compound	space group	system	functional	density of states within about 0.2 eV of the Fermi energy [states/eV per atom]	spin polarisation of the electronic states near the Fermi level [%]	largest local spin magnetic moment μ_spin [Bohr magnetons]
VMnAl2	P4/mmm	+3% biaxial strain in the (001) plane	HSE	0.426	-53.13	3.329